1. γ-InSe in R3m, No. 160: r2SCAN computed Kane energy EP of the lowest direct interband transition 3.09 eV, computed offset of the absorption edge above Eg 0.64 eV
2. Ga2Ag2Se3S in C2, No. 5: HSE06 volume per atom 24.2 Å³ per atom
3. ZnNa2Sb4 in I-42d, No. 122: PBE volume per atom 31.4 Å³ per atom
4. Ce2SbON in P42/mmc: r2SCAN D_calc 7.14 g/cm3, formation energy with respect to competing phases -14 meV/atom, atomisation energy per atom 5.85 eV per atom, D(EF) 0.00 per eV per atom